First-principles data

We ran r2SCAN meta-GGA on Sn substituting for Al (site 3 of 4) in Al4NP3 in Cm (1 in 16) and found that its energy of substitution is 2.50 eV.

When a neutral Pt-on-Ru antisite in RuRhPt6 in P4/mmm (32-atom cell, from the pure elements) is calculated with HSE06 hybrid DFT (remark: doubtful: it includes the strain energy of another functional's geometry), the defect formation enthalpy ΔH_f is -0.23 eV.

We ran r2SCAN meta-GGA on In4Al10GeSb13 in P1 and found that its lattice parameter a is 7.653 Å, its b-axis lattice constant is 7.659 Å and its unit cell dimension c is 15.90 Å.

When the (1 1 0) surface of tetragonal VCo2Ga3 in No. 123 (3.9 Å film) is calculated with DFT (PBEsol) (remark: doubtful: the average over energy may be far from the value at the Fermi level itself, and can even change the other way), the D(E) averaged from about 0.2 eV below to about 0.2 eV above E_F is 0.911 states/eV per atom.

When substitutional Pb on the Ru site in tetragonal RuAl2 in No. 139 (11.1% Pb) is calculated with r2SCAN+SOC, the net spin magnetisation per cell is 1.914 μ_B, the maximum site-projected spin moment is 0.361 μ_B and the largest magnitude of the atomic orbital moment μ_L is 0.007 μ_B.

We ran r2SCAN+rVV10 on substitutional Ru on the Co site in cubic RhCoAl2 in No. 225 (1 in 8) and found that its D(E) averaged from about 0.4 eV below to about 0.4 eV above E_F is 0.297 states/eV per atom.

We ran r2SCAN+D3(BJ)+SOC on a freestanding sheet of trigonal LaH2I in No. 164 (2 layers) and found that its cleavage energy E_cl is 0.25 J m⁻².

When the (11-20) surface of rhombohedral Hf2PtNiSi2 in No. 160 (4.2 Å film) is calculated with DFT (PBEsol), the surface energy per unit area is 2.24 J m⁻².